Computed values

Q: What does r²SCAN molecular dynamics give for the recoil ejection of HfCl4 from the surface of initially bare amorphous HfO2, with O replaced by 2 Cl at 2.5 per nm² (outward normal recoil on the HfCl4 moiety as a whole, bridging ligands shared with neighbours included, surface coordination 2 Hf-O/4 Cl-Hf, Hf 2.38 Å down from the highest atom, 1.19 nm² surface cell, 0 K) (remark: not checked against measurements; may be off, as the trajectory didn't conserve energy well; a learned potential made the glass)?
A: The estimated final outward KE of escaped HfCl4 following a recoil of 12.88 eV is 0.45 eV.